{"formula": "ordered CsO4I0.5Br0.5", "sg": "I-4m2, no. 119", "case": "+1.5% biaxial strain parallel to (001), zero out-of-plane strain", "xc": "r²SCAN+D3(BJ)-ATM", "lowest zone-centre optic mode frequency (negative when imaginary) [1/cm]": -40.99, "mean electronic dielectric constant ε∞": 2.437, "n_avg (long-wavelength limit, mean over directions)": 1.561, "refractive index difference ne − no": -0.005}
{"formula": "NaSe3", "sg": "Imm2, no. 44", "xc": "HSE06", "lowest zone-centre optic mode frequency (negative when imaginary) [1/cm]": 58.71}
{"formula": "ordered In0.5Ga0.5P0.5Sb0.5", "sg": "Pmm2, no. 25", "case": "at the lattice parameters of InGaAsSb", "xc": "r2SCAN", "lowest zone-centre optic mode frequency (negative when imaginary) [1/cm]": 38.96}
{"formula": "tantalum monocarbide", "sg": "Cmcm, no. 63", "case": "at the lattice parameters of TaB", "xc": "PBEsol", "lowest zone-centre optic mode frequency (negative when imaginary) [1/cm]": -108.6}